Computed values

Formula; Space group; System; lab value; Theory; Remark; Result
SnGe2Sb2Te6; R3m; at 6 GPa; -; rVV10; -; lowest optical phonon at the zone centre (negative if imaginary) 35.13 cm⁻¹
MnPd5; P4/mmm; -; -; PBEsol; not the ground state; lowest optical phonon at the zone centre (negative if imaginary) 74.48 cm⁻¹
Ti4SiN3; R-3m; -; -; PBEsol; -; lowest optical phonon at the zone centre (negative if imaginary) 109.7 cm⁻¹
ordered Mg0.2Hg0.6Zn0.2Te; R3m, #160; -; -; MACE-MPA-0 (machine-learned potential); -; lowest optical phonon at the zone centre (negative if imaginary) 18.98 cm⁻¹
AgInI4; I-4, #82; P = 3 GPa; -; HISS+SOC; -; lowest optical phonon at the zone centre (negative if imaginary) 38.69 cm⁻¹
ordered Ge0.5Si5.5C; R3m, #160; -1.6% uniaxial strain parallel to [0001]; -; PBEsol; -; lowest optical phonon at the zone centre (negative if imaginary) 55.78 cm⁻¹
BaZnBiH; P3m1, #156; -; -; PBEsol; -; lowest optical phonon at the zone centre (negative if imaginary) 87.40 cm⁻¹
HfBe2; P6/mmm, #191; -; -; HSE06; -; lowest optical phonon at the zone centre (negative if imaginary) 367.0 cm⁻¹
LiSr2AgO4; P4/mmm, #123; +1.5% uniaxial strain parallel to [001]; -; PBEsol; -; lowest optical phonon at the zone centre (negative if imaginary) 93.92 cm⁻¹
Sc3VO4Br4; Fmm2, #42; -; -; rVV10; -; lowest optical phonon at the zone centre (negative if imaginary) 50.91 cm⁻¹
LiNbO3-type lithium metatantalate; -; -; electronic permittivity = 4.527 (single crystal, along c, 300 K, polarized infrared reflectivity), refractive index = 2.18, size of the birefringence = 0.002 (stoichiometric, negative sign); PBEsol; -; "lowest optical phonon at the zone centre (negative if imaginary) 138.5 cm⁻¹; mean electronic relative permittivity 5.100; long-wavelength refractive index (mean over directions) 2.258; birefringence (extraordinary less ordinary index) 0.024"
Pb4SnTe5; R-3m, #166; -; -; GFN1-xTB (tight binding); -; lowest optical phonon at the zone centre (negative if imaginary) 41.39 cm⁻¹
WCu2Ni; I4/mmm, #139; -; -; PBEsol; -; lowest optical phonon at the zone centre (negative if imaginary) 154.9 cm⁻¹
ordered Cu2Sn0.5Si0.5S3; Cm, #8; (001)-plane biaxial strain: -3.6%, cell clamped out of plane; -; r2SCAN; -; lowest optical phonon at the zone centre (negative if imaginary) 60.84 cm⁻¹
ZnP2; P63/mmc; -; -; BEEF-vdW; -; lowest optical phonon at the zone centre (negative if imaginary) -26.16 cm⁻¹
MnPd2In; Fm-3m; at 10 GPa; -; HSE06; -; lowest optical phonon at the zone centre (negative if imaginary) 132.8 cm⁻¹
Pb3ZnSeTe3; Pm, #6; in the unit cell of Hg3ZnSeTe3; -; PBEsol; -; lowest optical phonon at the zone centre (negative if imaginary) 19.42 cm⁻¹
ordered FrZn0.5Cd0.5I3; P-3m1, #164; in the unit cell of Fr2MgZnI6; -; PBEsol; -; "lowest optical phonon at the zone centre (negative if imaginary) 23.50 cm⁻¹; mean electronic relative permittivity 4.511; long-wavelength refractive index (mean over directions) 2.124; birefringence (extraordinary less ordinary index) 0.042"
L21 ZrPd2Al; -; -; -; HSE12; -; lowest optical phonon at the zone centre (negative if imaginary) 38.17 cm⁻¹
Ba2CdWO6; I4/m; at 6 GPa; -; r2SCAN; -; "lowest optical phonon at the zone centre (negative if imaginary) 49.17 cm⁻¹; mean electronic relative permittivity 4.479; long-wavelength refractive index (mean over directions) 2.116; birefringence (extraordinary less ordinary index) 0.008"
TiCl3; R-3; at 3 GPa; -; r²SCAN+D3(BJ); -; lowest optical phonon at the zone centre (negative if imaginary) -705.5 cm⁻¹
Heusler YAu2In; -; -; -; HSE06; -; lowest optical phonon at the zone centre (negative if imaginary) 66.02 cm⁻¹
YZn2Ga2; I4/mmm; -; -; SevenNet-l3i5 (machine-learned potential); -; lowest optical phonon at the zone centre (negative if imaginary) 45.59 cm⁻¹
Cs2AlBr5; P4/mmm, #123; -; -; HSE06; -; lowest optical phonon at the zone centre (negative if imaginary) -128.5 cm⁻¹